DFT results

formula, functional, remark, 0 K thermochemical threshold energy [eV]
Cl⁺ fragment ion production via e⁻ + AlCl3(CO) → AlCl2(CO) + Cl⁺ + 2e⁻ in the gas phase, r²SCAN-D4//ωB97X-D3(BJ), not checked against measurements, 17.84
GeBrI⁻ formation by electron attachment to gas-phase GeBr2I with loss of a neutral bromine atom, CCSD(T)//ωB97X-D3(BJ), not checked against measurements, -0.25